Crystal  Space group  Case  experiment  Theory  Remark  Result
Ge₃Si₂Sn  Cmc2₁  -  -  GFN1-xTB (tight binding)  -  bulk modulus 76 GPa
PdPtSi₂  Pmn2₁  -  -  DFT-PBEsol  doubtful: it includes the strain energy of another functional's geometry  ΔH_f -0.7 eV/atom
ordered GaSe₀.₇₅S₀.₂₅  Cm  sheet, 2 layers thick  -  rev-vdW-DF2  doubtful  CBM depth below vacuum 4.2 eV
AlAs₃Ga₂  Cm  (010) facet, t_film = 12.1 Å  -  HSE06@PBE  -  calculated E_g^dir 1.824 eV
ordered Cd₀.₅Hg₀.₅Se  P3m1  -  -  DFT-PBE  -  cell volume per atom 30 Å³ per atom
3R-AgInO₂  -  chlorine at the oxygen position, 1 of 14 replaced  -  DFT-PBEsol  -  calculated gap between the highest occupied and lowest unoccupied levels 0.000 eV
GeSiTi  C2/c  -  -  DFT-PBE  -  cell volume per atom 15 Å³ per atom
4H-CSi  -  nitrogen at the carbon position (site 2 of 2), biaxial ε_∥ = -1% on (0001), doping level 1/16  undoped CSi (4H, P63mc): band gap 3.25 eV (300 K)  DFT-r2SCAN  -  calculated width of the largest electronic gap close to E_F 1.735 eV; calculated gap between the highest occupied and lowest unoccupied levels 0.000 eV